Computed values

hafnium zirconate [Cmmm, No. 65], substitutional Cr impurity at the Zr site
functional: HSE
remark: less sure for a partly filled d or f shell; a charge may not be stable; the host's gap may be too narrow; this method missed its lab check
(2+/+) charge transition level above the VBM: 0.16 eV
(2+/+) charge transition level below the CBM: 5.20 eV

gas-phase ligand-exchange reaction IrCl(CO)3 + SiH3N(CH3)2 → Ir(N(CH3)2)(CO)3 + SiH3Cl
functional: PBE0-D3(BJ)//ωB97X-D3(BJ)
remark: not checked against measurements; the saddle lies below the separated products
Δ‡H at 298 K (singlet PES, referenced to separated reactants): 35.0 kJ/mol

Co(CO)3(NO)(ads) → Co(CO)2(NO)(ads) + CO(ads) on CoSi2(111) (Si termination, I precoverage 5.4 nm⁻²), A = 1.12 nm²
functional: r²SCAN+rVV10//rev-vdW-DF2
remark: the same calculation in rev-vdW-DF2 missed its lab check on clean surfaces' barriers; DFT didn't follow the whole path; the clean surface's value is doubtful; it binds differently on the clean surface
ΔE_TS relative to the clean surface (gas-phase reference for both): 0.13 eV

MgO [Fm-3m], Ti on Mg's site next to a vacancy of O, charge -1, spin 3/2, about C4v symmetry, nucleus: Mg with 5 O at 2.11 to 2.15 Å, 2.81 Å from the atom with the most spin, mean of 4 alike
functional: HSE
e²qQ/h for ²⁵Mg: -3.60 MHz
η_EFG: 0.42
Voronoi spin population of the atom: 0.103 electrons
s contribution to the site's PAW-sphere spin magnetisation: 0.010 electrons
PAW-sphere p spin population of the atom: 0.010 electrons
d-orbital spin population in the atom's PAW sphere: 0.004 electrons

hafnon (hafnium(IV) silicate), H-Si pair (H_i–Si_Hf), energetically preferred configuration in each charge state
functional: HSE
remark: the supercell may bias an open shell's anisotropy; not checked against measurements
(+2/+1) charge transition level above the VBM at -1.5% hydrostatic volume change: 0.303 eV
(+2/+1) charge transition level above the VBM at +1.5% hydrostatic volume change: 0.375 eV
thermodynamic transition level ε(+2/+1) relative to the valence band maximum under -2% biaxial strain in the (001) plane: 0.267 eV
thermodynamic transition level ε(+2/+1) relative to the valence band maximum under +2% biaxial strain in the (001) plane: 0.408 eV
CTL (+2/+1) from the valence band edge at -1% strain, [100] uniaxial loading, most favourable orientation: 0.325 eV
CTL (+2/+1) from the valence band edge at +1% strain, [100] uniaxial loading, most favourable orientation: 0.357 eV

monoclinic hafnium(IV) oxide, substitutional As impurity at the O site, 3-fold O site, q = +1, relaxed to an off-site As_i–V_O-like geometry
functional: HSE
interatomic distance between As and the 4th nearest of the oxygen atoms neighboring it or its starting position: 3.14 angstrom
radial force constant for the 4th shortest As–O contact (counting O atoms neighbouring As or its unrelaxed site): 0.9 eV/Å²
interatomic distance between As and the 4th nearest of the hafnium atoms neighboring it or its starting position: 3.18 angstrom
radial force constant for the 4th shortest As–Hf contact (counting Hf atoms neighbouring As or its unrelaxed site): 1.0 eV/Å²

a-In–Ga–Zn–O with cation ratio In:Ga:Zn = 3:1:1, O atom (bonded to 3 In and 1 Zn; 3.31 Å from the defect) at interstitial H (charge -1; as H on metal; nearest metals Ga at 1.8 Å, In at 1.9 Å, Zn at 3.0 Å, In at 3.4 Å and In at 3.4 Å)
functional: r²SCAN
remark: not checked against measurements; a learned potential made the glass; usually not the lowest form at this charge; without the cell's charged background, about 0.2 eV higher per unit of positive charge; with the core hole its sign may differ
initial-state O 1s binding energy relative to the average for oxygen in the defect-free film: -0.02 eV
initial-state chemical shift of the O 1s XPS binding energy from the same atom's defect-free value: 0.09 eV

amorphous In-Zn oxide (In:Zn = 1:5), In atom (bonded to 6 O at 2.08 to 2.52 Å), defect-free, quenched sample 5
functional: r²SCAN with semicore states
remark: such values missed their lab check, which had only other elements; a learned potential made the glass
¹¹⁵In quadrupolar coupling constant C_Q: -198 MHz

M-phase (P21/c) ZrO2 (-111) film with 6 layers of metal ions and vacuum on both sides, bare, doped with 1 Al for Zr and 1 F for O per 44 Å² cell, dopants in the middle layers
functional: r²SCAN+rVV10
remark: not checked against measurements; the k-mesh can miss a band edge
surface ionization potential on the side where the vacuum level lies higher: 6.87 eV
E_vac − E_VBM at the surface with the lower E_vac: 6.83 eV
higher-vacuum-level-side electron affinity: 2.90 eV
electron affinity of the surface with the lower vacuum level: 2.86 eV
computed E_gap (counting any surface states): 4.0 eV

interstitial In in amorphous La2Si2O7, in the 0 charge state, mean over the most stable site of each cell
functional: r²SCAN
remark: this method missed its lab check; a learned potential made the glass
shortest interatomic distance from In: 2.37 angstrom

polar orthorhombic (Pca21) HfO2 with Ba on 6.25% of the cation sites and W on 6.25% of the cation sites, stress-free, one quasi-random Hf28Ba2W2O64 cell, uniform polarization reversal with oxygen crossing the cation planes, through Pbcm
functional: HSE06 on r²SCAN+rVV10 geometries
computed E_gap (at the transition state): 3.6 eV

zinc monosulfide [P6_3mc, No. 186], hexagonal wurtzite, tensile loading parallel to [0001], cell otherwise free to deform
functional: RPBE
remark: the same calculation in r2SCAN missed its lab check
ideal tensile strength (first maximum of the true stress): 8.55 GPa

O2 adsorbed on low-cristobalite SiO2(101) with a surface Si–H density of 4.9 nm⁻², coverage 0.61 per nm², reacted: O2H (with H from the surface, on Si)
functional: rev-vdW-DF2//r²SCAN+rVV10
remark: not checked against measurements; other products may be lower
adsorption energy with surface reaction, referenced to the gas-phase molecule (exothermic negative): -2.30 eV

m-ZrO2(-111) carrying 2.3 terminal OH/nm², 2.3 bridging OH/nm² and 2.3 H2O/nm², reaction O-H* + ZrCp(NMe2)3 → O-Zr(C5H5)(NMe2)2* + HNMe2 (first ligand exchange), surface supercell of 1.33 nm²
functional: transition-state theory on ωB97M-V//r²SCAN+rVV10
remark: r2SCAN+rVV10 missed its lab check on barriers; a lower path may exist
common logarithm of the rate constant in s⁻¹ for the adsorbed reactant to cross the barrier at 100 °C: 11.0
common logarithm of the rate constant in s⁻¹ for the adsorbed reactant to cross the barrier at 200 °C: 11.5
common logarithm of the rate constant in s⁻¹ for the adsorbed reactant to cross the barrier at 300 °C: 11.8
common logarithm of the rate constant in s⁻¹ for the adsorbed reactant to cross the barrier at 400 °C: 12.1

bare cubic TaN(100), distorted, C atom (bonded to 3 H and C; one of 6 alike) of intact adsorbed SiH2(NHtBu)2, coverage 0.65 per nm²
functional: r²SCAN+rVV10
remark: the thin slab distorts; the surface is metastable, as it has a lower form
d(C–H): 1.09 angstrom
interatomic distance between bonded C atoms: 1.52 angstrom
perpendicular height above the outermost heavy atom of the adsorbate-free substrate: 3.2 angstrom

a-In-Ga-O (cation ratio In:Ga = 1:5), Ga atom (with a share of the trapped electrons; neighbours O at 1.86, 1.91 and 1.98 Å; nearest metal Ga at 2.38 Å; 5.47 Å from the defect) at interstitial H (charge -1; as a hydroxyl; nearest metals Ga at 2.6 Å, Ga at 2.6 Å, Ga at 2.8 Å, Ga at 2.8 Å and In at 3.0 Å)
functional: HSE06 on r²SCAN geometries
remark: such values missed their lab check; a learned potential made the glass; the structure isn't a minimum in HSE06; metals trap two of the electrons, and in HSE06 such forms are almost never as stable as charge +1; includes a lasting rearrangement of the glass
C_Q(⁷¹Ga): 22.9 MHz
quadrupolar asymmetry: 0.51

gas-phase dissociative ionization e⁻ + Pt(OH)(hfac) → Pt(hfac) + OH⁺ + 2 e⁻, hfac: hexafluoroacetylacetonato
functional: B2GP-PLYP-D3(BJ)//ωB97X-D3(BJ)
remark: not checked against measurements
0 K thermochemical threshold energy: 16.38 eV

indium gallium zinc oxide [P2/m, No. 10], Zn-N pair (Zn_Ga–N_O), with an ordered cation distribution, O site with local environment 2 Ga + 2 Zn, mean neighbour distance 1.99 Å, net spin moment 2 μB when the charge is +2 and 1 μB when it is +1, in a metastable geometry when it is +1
functional: DD-r²SCAN
remark: one charge is never the lowest (negative U); such barriers missed their lab check, and real ones can be far lower
classical electron trapping barrier from configuration-coordinate potential energy curves, defect charge +2 before capture: 0.00 eV
electron capture barrier from Marcus theory (initial charge state +2): 0.00 eV
hole capture barrier E_b (classical, CCD, initial charge state q = +1): 0.29 eV
non-radiative hole-capture barrier by Marcus theory, starting from charge state +1: 0.17 eV

zinc-blende GaAs [F-43m], Ru on Ga's site, in its lowest form at each charge
functional: r²SCAN
relaxation volume at charge +1, Fermi level at the top of the valence band: -2.4 Å³
relaxation volume ΔV_rel of the +1 charge state, Fermi energy at the conduction band edge: 15.4 Å³
strain derivative of the defect formation energy, dE_f/dε, for biaxial tension in the (001) plane, q = +1, E_F at the VBM: 12 meV/%
first derivative of the defect formation energy with respect to tensile strain, [110] uniaxial stress, q = +1, Fermi level pinned at the top of the valence band: 6 meV/%

a-In-Ga-O (cation ratio In:Ga = 2:1), In atom (bonded to 4 O; to 5 O without the defect; 2.41 Å from the defect) at interstitial H (charge +1; as a hydroxyl; nearest metals In at 2.4 Å, In at 2.4 Å, In at 3.0 Å, Ga at 3.1 Å and Ga at 3.1 Å)
functional: LAK on r²SCAN geometries
remark: such values missed their lab check, which had only other elements; a learned potential made the glass; the sign means little, as η is near 1
¹¹⁵In quadrupolar coupling constant C_Q: 292 MHz

bare Cu(111), Cl atom (bonded to 3 Cu of the surface; one of 3 alike) of reacted BiCl3 (split into Bi (on Cu) and 3 × Cl (on Cu)), coverage 1.14 per nm²
functional: r²SCAN+rVV10
remark: other products may be lower
shortest adsorbate–surface Cl–Cu distance: 2.33 angstrom
max. Cl-Cu bond length (adsorbate-substrate): 2.41 angstrom
perpendicular height above the outermost heavy atom of the adsorbate-free substrate: 1.9 angstrom

a-In-Zn-O (cation ratio In:Zn = 5:1), In atom (neighbours O at 2.04, 2.04 and 2.15 Å; nearest metal Zn at 3.13 Å; 2.71 Å from the defect) with the most spin in its sphere at an O vacancy holding one H (charge 0; as H on metal; the missing O was bonded to 4 In; nearest metals In at 1.8 Å, In at 2.4 Å, In at 2.7 Å, In at 2.7 Å and Zn at 3.4 Å)
functional: r²SCAN
remark: a learned potential made the glass; it may ionize in a larger cell; this form is never the stable one in HSE06
atomic s spin population ρ_s in the PAW sphere: 0.108 electrons
atomic p spin population (PAW sphere): 0.090 electrons
d-projected spin population within the atomic PAW sphere: 0.002 electrons

an As vacancy near the interface of Al2O3 on In0.5Ga0.5As(110), 7.1 Å into the In0.5Ga0.5As from interface 1, the upper (110) face of In0.5Ga0.5As against Al2O3, at a site bonded to 2 Ga + 2 In
functional: HSE
remark: one site in one model; this method missed its lab check
isotropic 69Ga hyperfine parameter at the most spin-polarized atom in charge state 0: 1559.0 MHz

interstitial O at the coincidence interface of IrAl(110) with O-terminated α-quartz SiO2(0001), one solute atom per 1.27 nm², matched at 10:6 surface cells, rotated by 0°, SiO2 strained by 1.4% and -0.6%
functional: r²SCAN
remark: this method missed its lab check; an idealized interface, with no sites tried inside the SiO2; the partner has distorted; may depend strongly on the coverage; the host has moments that may be an artifact; the conductor would break within itself first; the fracture surfaces are metastable; the bare oxygen-rich face may have a lower form
change in Griffith work of interfacial separation per solute atom (Rice-Wang, negative if embrittling), solute on the IrAl fracture surface: -1.84 eV
solute effect on work of separation, ΔW_sep per unit area, solute on the IrAl cleavage surface: -0.23 J/m2

wurtzite-structure Zn0.67Mg0.33O with 2.08% cation-site occupancy by silicon and 2.08% charge-compensating metal-site vacancies, zero stress, single Zn30Mg16SiO48 SQS, monodomain state
functional: HSE
remark: the same calculation in r2SCAN+rVV10 missed its lab check
d33: 13.5 pm/V
d31: -6.1 pm/V
d15: -9.0 pm/V
d33,f of a substrate-clamped film along the c axis: 7.43 pm/V

titanium monosilicide [Pnma, No. 62], interstitial Mn (Mn_i) diffusion, b < c < a
functional: RPBE on r²SCAN geometries
remark: not checked against measurements
migration energy along [010]: 1.30 eV
E_m (3D): 1.92 eV
highest saddle-point energy along the Mn diffusion path relative to bulk Mn: 3.99 eV

Ir(acac)3(ads) + O(ads) → Ir(acac)2(ads) + CH3C(O)2CHC(CH3)O(ads) on Ir(100), acac: acetylacetonate
functional: RPBE//rev-vdW-DF2
remark: the saddle is only one stage's, and another may be higher; DFT didn't follow the whole path
E_a relative to separately adsorbed reactants: 1.76 eV

a regular O atom near the interface of amorphous HfO2 on amorphous In2O3, 0.0 Å into the amorphous HfO2 from interface 1, total charge +1, reaction: O-H → H on another O, sought towards the channel's middle
functional: HSE
remark: one path at one site in one model; the top is that of the reactants' approach, before the bond breaks; not checked against measurements
E_a,fwd: 0.15 eV
energy of the transition state relative to the final state: 0.81 eV

Ta2O5 (amorphous), reaction Ta-O + HBr → Ta-Br + H-O of one molecule with one Ta-O bond, one 1.9 Å bond screened for low saddle-point and product energies, nearest neighbours 5 O for the attacked Ta and 2 Ta for the leaving O, whose bond angle is 147°
functional: r²SCAN+rVV10
remark: barely checked against measurements; a learned potential made the glass; probably about 0.2 eV too low, to judge by coupled cluster on molecules; the search is unsure in glasses with a metal; the attacked bond doesn't fully break
barrier height ΔE‡ relative to the infinitely separated molecule and glass: 0.60 eV
transition-state energy above the molecule's lowest state beside the bond: 0.23 eV

gas-phase abstraction reaction of Sn(CH3)4 with NH2 to give Sn(CH2)(CH3)3 and NH3
functional: r²SCAN-D4//ωB97X-D3(BJ)
298 K reaction enthalpy: -20.1 kJ/mol

transition state of the gas-phase protolysis Nb((CH3)3CN)(N(CH3)2)3 + CH3CH(CH3)OH → Nb(CH3CH(CH3)O)((CH3)3CN)(N(CH3)2)2 + HN(CH3)2, singlet-state reaction
functional: ωB97X-D3(BJ)
magnitude of the imaginary wavenumber: 545 cm-1
sum of Hirshfeld charges on the atoms of the first reactant: 0.02 e

Al(C2H5)2Cl* → Al(C2H5)2* + Cl* on the Al-terminated Ni2Al3(10-11) surface
functional: rev-vdW-DF2
remark: this method puts whole depositions too far uphill
ΔE_rxn (species adsorbed separately): -0.16 eV